First-principles data

Q: What does rev-vdW-DF2//r²SCAN+rVV10 give for MoO2Cl2 adsorbed on Si(100)-(2×1) with one NH2 and one H per dimer, all NH2 on the same side of the row (coverage 0.85 per nm², reacted: split into MoOCl2 (on N) and O (on Si), 1 Mo-O bond opened) (remark: not checked against measurements; other products may be lower)?
A: The ΔE_ads, reactive, from the gas phase (exothermic < 0) is -2.05 eV.

Task: estimate the RPBE-D3//r²SCAN+rVV10 result for SiH3(NMe2) adsorbed on Ge(100)-(2×1), with one OH and one H on each dimer, and every OH on the same side of the row (coverage 0.78 per nm², reacted: SiC2H10NO (with OH from the surface, on Ge)) (remark: not checked against measurements; other products may be lower).
Answer: ΔE_ads, reactive, from the gas phase (exothermic < 0) -0.63 eV

Q: What does RPBE-D3//r²SCAN+rVV10 give for NF2 adsorbed on α-cristobalite SiO2(101) with 4.9 × 10¹⁴ single silanols per cm² (coverage 0.61 per nm², reacted: split into NOHF (with OH from the surface, unbound) and F (on Si), 1 F-N bond opened) (remark: the same calculation in r2SCAN+rVV10 missed its lab check; other products may be lower)?
A: The ΔE_ads, reactive, from the gas phase (exothermic < 0) is -1.31 eV.

Task: estimate the HSE06-D3//r²SCAN+rVV10 result for hexafluoroacetylacetone (enol) adsorbed on amorphous HfO2 with 6.7 OH per nm² (coverage 0.84 per nm², reacted: split into C5HO2F6 (on Hf) and H (on O), 1 O-H bond opened) (remark: not checked against measurements; one small patch, and a learned potential made the glass; other products may be lower).
Answer: ΔE_ads, reactive, from the gas phase (exothermic < 0) -1.71 eV

Q: What does rev-vdW-DF2//r²SCAN+rVV10 give for AlMe3 adsorbed on chlorinated α-Al2O3(0001), with 5.1 terminal Cl and 5.1 bridging OH per nm² (coverage 0.73 per nm², reacted: split into AlC2H6Cl (with Cl from the surface, on Cl) and CH3 (on Al), 1 Al-C bond opened) (remark: not checked against measurements; counts from the monomer, though the vapour can be largely dimers; other products may be lower)?
A: The ΔE_ads, reactive, from the gas phase (exothermic < 0) is -0.84 eV.

Task: estimate the r²SCAN+rVV10 in VASP result for ClF3 adsorbed on the clean Ru(0001) surface (coverage 0.99 per nm², reacted: split into Cl (on Ru) and 3 × F (on Ru), 3 Cl-F bonds opened) (remark: this method missed its lab check).
Answer: ΔE_ads, reactive, from the gas phase (exothermic < 0) -10.52 eV

Task: estimate the rev-vdW-DF2//r²SCAN+rVV10 result for HF adsorbed on GaN(10-10) carrying a single NH2 on every top-layer Ga and a single H on every top-layer N (coverage 1.01 per nm², reacted: split into F (unbound) and H (on N), 1 F-H bond opened) (remark: not checked against measurements; other products may be lower).
Answer: ΔE_ads, reactive, from the gas phase (exothermic < 0) -1.10 eV

Task: estimate the ωB97M-V//r²SCAN+rVV10 result for BCl3 adsorption on clean P6_3mc ZnO(10-10) (coverage 0.75 per nm², reacted: split into BCl2 (on O and Zn) and Cl (on Zn), 1 B-Cl bond opened) (remark: not checked against measurements; other products may be lower).
Answer: ΔE_ads, reactive, from the gas phase (exothermic < 0) -3.13 eV

Q: What does RPBE-D3//r²SCAN+rVV10 give for CF on a β-Si3N4(0001) substrate with NH2 and NH areal densities of 6.0 and 6.0 nm⁻², respectively (coverage 0.67 per nm², reacted: CH2NF (with NH2 from the surface, on Si)) (remark: not checked against measurements; other products may be lower)?
A: The ΔE_ads, reactive, from the gas phase (exothermic < 0) is -2.36 eV.

Task: estimate the r²SCAN+rVV10 result for SiMe3Cl adsorbed on bare bixbyite In2O3(111) (coverage 0.56 per nm², reacted: split into SiC3H9 (on O) and Cl (on In), 1 Si-Cl bond opened) (remark: not checked against measurements; other products may be lower).
Answer: ΔE_ads, reactive, from the gas phase (exothermic < 0) -2.99 eV

Task: estimate the vdW-DF2 result for TiN(111) with 1 ML NH on the next N sites and adsorbed COS (coverage 1.08 per nm², reacted: CHNSO (with NH from the surface, on Ti)) (remark: not checked against measurements; an idealized termination; other products may be lower).
Answer: ΔE_ads, reactive, from the gas phase (exothermic < 0) 0.01 eV

Q: What does rev-vdW-DF2//r²SCAN+rVV10 give for Si2H6 on clean anatase TiO2(101) (coverage 0.86 per nm², reacted: split into SiH2 (on O) and SiH4 (unbound), 1 Si-H and 1 Si-Si bonds opened and 1 Si-H bond formed) (remark: not checked against measurements; electrons probably enter the slab's conduction band, so it's sensitive to the cell and method; other products may be lower)?
A: The ΔE_ads, reactive, from the gas phase (exothermic < 0) is -1.64 eV.

Q: What does rev-vdW-DF2 give for HCOOH/H(1 ML, fcc)/Co(0001) (coverage 1.19 per nm², reacted: CH3O2 (with H from the surface, on Co)) (remark: not checked against measurements; other products may be lower)?
A: The ΔE_ads, reactive, from the gas phase (exothermic < 0) is 0.00 eV.

Q: What does RPBE give for Cl2 on Mo(110) bearing a (2×1) half layer of O at threefold sites (coverage 0.89 per nm², reacted: split into 2 × Cl (on Mo), 1 Cl-Cl bond opened) (remark: not checked against measurements)?
A: The ΔE_ads, reactive, from the gas phase (exothermic < 0) is -3.93 eV.

Task: estimate the ωB97M-V//r²SCAN+rVV10 result for GaEt3 adsorbed on bare Si0.5Ge0.5(100), with buckled dimers (p(2×2)) (coverage 0.82 per nm², reacted: split into GaC4H10 (on Ge) and C2H5 (on Si), 1 Ga-C bond opened) (remark: the same calculation in r2SCAN+rVV10 missed its lab check; one random arrangement of the alloy; other products may be lower).
Answer: ΔE_ads, reactive, from the gas phase (exothermic < 0) -3.08 eV

Task: estimate the RPBE-D3//r²SCAN+rVV10 result for adsorbed N2O on an isolated S-deficient MoS2 monolayer, one out of every 16 upper-face S atoms being absent (coverage 0.72 per nm², reacted: split into N2 (unbound) and O (on Mo), 1 N-O bond opened) (remark: not checked against measurements; other products may be lower).
Answer: ΔE_ads, reactive, from the gas phase (exothermic < 0) -4.36 eV

Q: What does rev-vdW-DF2//r²SCAN+rVV10 give for HF on AlN(0001) where each top Al atom carries either OH (three in four) or H2O (one in four) (coverage 1.00 per nm², reacted: split into F (unbound) and H (on O), 1 F-H bond opened) (remark: not checked against measurements; the slab has an unscreened polarization field; the surface is metastable, as it has a lower form; other products may be lower)?
A: The ΔE_ads, reactive, from the gas phase (exothermic < 0) is -0.93 eV.